Simulation summary

Compound & Symmetry & Theory & Remark & Mixing energy relative to NaNCO and LiNCO in the R3m structure [meV atom⁻¹] \\
\hline
C$_3$LiN$_3$Na$_2$O$_3$ & Cm & PW91 & doubtful: it includes the strain energy of another functional's geometry & 3.403 \\